DFT results

r²SCAN run on amorphous indium-zinc oxide (1:1 In:Zn), In atom (bonded to 5 O; 2.70 Å from the defect) at an O vacancy (charge +2; the missing O was bonded to 2 In and 2 Zn; nearest metals In at 2.2 Å, Zn at 2.3 Å, Zn at 2.5 Å, In at 2.7 Å and Zn at 2.9 Å) (remark: such values missed their lab check, which had only other elements; a learned potential made the glass; includes a lasting rearrangement of the glass) finished: quadrupole coupling constant C_Q of ¹¹⁵In = -156 MHz, asymmetry parameter of the nuclear quadrupole interaction = 0.13
r²SCAN run on non-crystalline In–Ga–Zn oxide with [In]:[Ga]:[Zn] = 4:1:1, In atom (bonded to 5 O; to 6 O without the defect; 2.41 Å from the defect) at an O vacancy (charge 0; the missing O was bonded to 2 In, 1 Ga and 1 Zn; nearest metals Zn at 1.7 Å, Ga at 2.0 Å, In at 2.4 Å, In at 2.6 Å and Ga at 3.2 Å) (remark: such values missed their lab check, which had only other elements; a learned potential made the glass) finished: quadrupole coupling constant C_Q of ¹¹⁵In = -159 MHz, asymmetry parameter of the nuclear quadrupole interaction = 0.68
r²SCAN run on amorphous indium-zinc oxide (1:2 In:Zn), In atom (bonded to 5 O; 3.18 Å from the defect) at an O vacancy holding two H (charge 0; as two H on metals; the missing O was bonded to 2 In and 2 Zn; nearest metals Zn at 1.9 Å, In at 2.4 Å, Zn at 2.6 Å, In at 2.8 Å and Zn at 3.0 Å) (remark: such values missed their lab check, which had only other elements; a learned potential made the glass) finished: quadrupole coupling constant C_Q of ¹¹⁵In = 276 MHz, asymmetry parameter of the nuclear quadrupole interaction = 0.89
HSE06 on r2SCAN geometries run on amorphous indium-zinc oxide (5:1 In:Zn), In atom (bonded to 6 O; 3.53 Å from the defect) at interstitial H (charge -1; as a hydroxyl; nearest metals In at 2.6 Å, In at 3.0 Å, In at 3.0 Å, In at 3.3 Å and In at 3.3 Å) (remark: such values missed their lab check, which had only other elements; a learned potential made the glass; the structure isn't a minimum in HSE06; it may ionize in a larger cell; metals trap two of the electrons, and in HSE06 such forms are almost never as stable as charge +1; includes a lasting rearrangement of the glass) finished: quadrupole coupling constant C_Q of ¹¹⁵In = -183 MHz
HSE06 on r2SCAN geometries run on amorphous In-Ga-Zn oxide (In:Ga:Zn = 2:3:1), In atom (bonded to 5 O at 2.09 to 2.24 Å), defect-free, quenched sample 8 (remark: such values missed their lab check, which had only other elements; a learned potential made the glass) finished: quadrupole coupling constant C_Q of ¹¹⁵In = 175 MHz
r²SCAN run on amorphous indium-zinc oxide (2:1 In:Zn), In atom (bonded to 5 O at 2.05 to 2.22 Å), defect-free, quenched sample 8 (remark: such values missed their lab check, which had only other elements; a learned potential made the glass) finished: quadrupole coupling constant C_Q of ¹¹⁵In = 255 MHz, asymmetry parameter of the nuclear quadrupole interaction = 0.52
HSE06 on r2SCAN geometries run on non-crystalline In–Ga–Zn oxide with [In]:[Ga]:[Zn] = 10:1:1, In atom (bonded to 6 O; to 5 O without the defect; 3.64 Å from the defect) at an O vacancy with one H 2.7 Å away (charge -1; as H on metal; the missing O was bonded to 3 In; the metals nearest to the vacant site are Ga at 1.6 Å, In at 2.1 Å, In at 2.1 Å, In at 2.2 Å and In at 3.9 Å) (remark: such values missed their lab check, which had only other elements; a learned potential made the glass; it may ionize in a larger cell; metals trap two of the electrons, and in HSE06 such forms are almost never as stable as charge +1) finished: quadrupole coupling constant C_Q of ¹¹⁵In = -161 MHz
LAK on r2SCAN geometries run on amorphous InGaZnO4 (cooled at 3 K/ps), In atom (bonded to 5 O; 2.47 Å from the defect) at an O vacancy (charge +2; the missing O was bonded to 2 In and 1 Ga; nearest metals Ga at 2.3 Å, In at 2.5 Å, Zn at 2.6 Å, In at 2.9 Å and Zn at 3.2 Å) (remark: such values missed their lab check, which had only other elements; a learned potential made the glass; includes a lasting rearrangement of the glass) finished: quadrupole coupling constant C_Q of ¹¹⁵In = 157 MHz
HSE06 on r2SCAN geometries run on non-crystalline In–Ga–Zn oxide with [In]:[Ga]:[Zn] = 1:1:4, In atom (with a share of the trapped electrons; neighbours O at 2.13, 2.13 and 2.18 Å; nearest metal Ga at 2.65 Å; 3.42 Å from the defect) at interstitial H (charge -1; as a hydroxyl; nearest metals Zn at 2.5 Å, Zn at 2.7 Å, Zn at 2.8 Å, Zn at 2.8 Å and Ga at 3.0 Å) (remark: such values missed their lab check, which had only other elements; a learned potential made the glass; metals trap two of the electrons, and in HSE06 such forms are almost never as stable as charge +1) finished: quadrupole coupling constant C_Q of ¹¹⁵In = -324 MHz, asymmetry parameter of the nuclear quadrupole interaction = 0.07
HSE06 on r2SCAN geometries run on non-crystalline In–Ga–Zn oxide with [In]:[Ga]:[Zn] = 5:1:6, In atom (neighbours O at 2.10, 2.17, 2.17 and 2.39 Å; H at 1.79 Å; nearest metal Zn at 3.02 Å; 1.79 Å from the defect) at an O vacancy with one H 2.7 Å away (charge -1; as H on metal; the missing O was bonded to 2 In and 2 Zn; the metals nearest to the vacant site are In at 1.7 Å, Zn at 1.9 Å, In at 2.0 Å, Zn at 2.7 Å and Ga at 3.6 Å) (remark: such values missed their lab check, which had only other elements; a learned potential made the glass; it may ionize in a larger cell; metals trap two of the electrons, and in HSE06 such forms are almost never as stable as charge +1) finished: quadrupole coupling constant C_Q of ¹¹⁵In = -346 MHz, asymmetry parameter of the nuclear quadrupole interaction = 0.18
r²SCAN run on non-crystalline In–Ga–Zn oxide with [In]:[Ga]:[Zn] = 3:1:1, In atom (bonded to 5 O at 2.06 to 2.22 Å), defect-free, quenched sample 7 (remark: such values missed their lab check, which had only other elements; a learned potential made the glass) finished: quadrupole coupling constant C_Q of ¹¹⁵In = 292 MHz, asymmetry parameter of the nuclear quadrupole interaction = 0.60
HSE06 on r2SCAN geometries run on amorphous indium-gallium oxide (1:2 In:Ga), In atom (bonded to 5 O; to 6 O without the defect; 3.34 Å from the defect) at interstitial H (charge -1; as H on metal; nearest metals Ga at 1.8 Å, In at 2.1 Å, In at 2.4 Å, In at 3.3 Å and Ga at 3.5 Å) (remark: such values missed their lab check, which had only other elements; a learned potential made the glass; usually not the lowest form at this charge; includes a lasting rearrangement of the glass) finished: quadrupole coupling constant C_Q of ¹¹⁵In = 411 MHz
LAK on r2SCAN geometries run on amorphous In2O3, In atom (bonded to 6 O; 2.83 Å from the defect) at interstitial H (charge +1; as a hydroxyl; nearest metals In at 2.5 Å, In at 2.6 Å, In at 2.7 Å, In at 2.8 Å and In at 2.9 Å) (remark: such values missed their lab check, which had only other elements; a learned potential made the glass) finished: quadrupole coupling constant C_Q of ¹¹⁵In = 136 MHz
r²SCAN run on amorphous In-Ga-Zn oxide (In:Ga:Zn = 1:4:1), In atom (bonded to 6 O; 2.82 Å from the defect) at interstitial H (charge +1; as a hydroxyl; nearest metals Ga at 2.3 Å, In at 2.8 Å, Ga at 3.0 Å, Zn at 3.1 Å and Ga at 3.2 Å) (remark: such values missed their lab check, which had only other elements; a learned potential made the glass; includes a lasting rearrangement of the glass) finished: quadrupole coupling constant C_Q of ¹¹⁵In = 281 MHz, asymmetry parameter of the nuclear quadrupole interaction = 0.63
HSE06 on r2SCAN geometries run on amorphous In-Ga-Zn oxide (In:Ga:Zn = 1:1:2), In atom (bonded to 5 O and 1 H; to 5 O without the defect; 1.97 Å from the defect) at interstitial H (charge -1; as H on metal; nearest metals Zn at 1.7 Å, In at 2.0 Å, In at 2.8 Å, Zn at 3.1 Å and Ga at 3.4 Å) (remark: such values missed their lab check, which had only other elements; a learned potential made the glass; usually not the lowest form at this charge) finished: quadrupole coupling constant C_Q of ¹¹⁵In = 204 MHz
r²SCAN run on non-crystalline In–Ga–Zn oxide with [In]:[Ga]:[Zn] = 3:2:1, In atom (bonded to 6 O at 2.06 to 2.41 Å) (the higher in coupling of 2 such), defect-free, quenched sample 4 (remark: such values missed their lab check, which had only other elements; a learned potential made the glass) finished: quadrupole coupling constant C_Q of ¹¹⁵In = 234 MHz, asymmetry parameter of the nuclear quadrupole interaction = 0.40